When an O atom (bonded to 3 In and 1 Zn at 2.05 to 2.23 Å) in amorphous InGaZnO4 (cooled at 3 K/ps) (defect-free, quenched sample 4) is calculated with LAK on r²SCAN geometries (remark: such values missed their lab check; a learned potential made the glass), the ¹⁷O NMR quadrupolar coupling parameter C_Q is 2.08 MHz.

We ran r²SCAN with semicore states on an O atom (bonded to 1 Ga and 2 Zn at 1.81 to 1.98 Å) in amorphous phase of In-Ga-Zn-O with 2:1:1 cation stoichiometry (pristine structure from quench run 3) (remark: such values missed their lab check; a learned potential made the glass; the sign means little, as η is near 1) and found that its ¹⁷O NMR quadrupolar coupling parameter C_Q is 4.23 MHz.

When an O atom (bonded to 2 In and 1 Zn; to 3 In without the defect; 2.62 Å from the defect) at interstitial H (charge -1; as a hydroxyl; nearest metals Zn at 2.4 Å, Zn at 2.5 Å, Zn at 2.6 Å, In at 2.8 Å and Zn at 3.1 Å) in amorphous phase of In-Ga-Zn-O with 1:1:2 cation stoichiometry is calculated with LAK on r²SCAN geometries (remark: such values missed their lab check; a learned potential made the glass; it may ionize in a larger cell; metals trap two of the electrons, and in HSE06 such forms are almost never as stable as charge +1), the ¹⁷O NMR quadrupolar coupling parameter C_Q is 4.91 MHz.

When an O atom (bonded to 2 In and 2 Zn; 2.95 Å from the defect) at interstitial H (charge -1; as a hydroxyl; nearest metals Zn at 2.4 Å, In at 2.4 Å, In at 2.8 Å, Zn at 3.0 Å and In at 3.0 Å) in amorphous indium zinc oxide with an atomic In:Zn ratio of 1:2 is calculated with r2SCAN (remark: such values missed their lab check; a learned potential made the glass; it may ionize in a larger cell; metals trap two of the electrons, and in HSE06 such forms are almost never as stable as charge +1; the sign means little, as η is near 1), the ¹⁷O NMR quadrupolar coupling parameter C_Q is 1.18 MHz and the quadrupole asymmetry parameter η is 0.94.